First-principles data

Crystal; Method; Remark; Reaction energy at infinite separation of the adsorbed species [eV]
Mo(cyclo-CCHCHCHCHCH)(C6H6)* → Mo(C6H6)* + cyclo-CCHCHCHCHCH* on Mo(321); RPBE//rev-vdW-DF2; this method puts whole depositions too far uphill; 0.08